| Compound | Space group | Case | Theory | Remark | Ionisation energy [eV] |
|---|---|---|---|---|---|
| monoclinic aluminum oxide (Al$_2$O$_3$) | P2$_1$/c, #14 | (010) surface, 12.0 Å film | mBEEF | - | 7.77 |
| monoclinic Ga$_6$S$_2$SeTe$_3$ | Cm, #8 | sheet, 1 layer | r²SCAN+rVV10+SOC | doubtful | 5.33 |